L12 TiIr3 (space group Pm-3m) / vdW-DF-C09 / electronic density of states near the Fermi level (within about 0.2 eV): 0.687 states/eV per atom / average vF: 4.839 10⁵ m/s
ScYCTe(112̄0) slab (space group P6₃mc, hexagonal), t_film = 3.7 Å / HSE06 / theoretical energy gap: 2.32 eV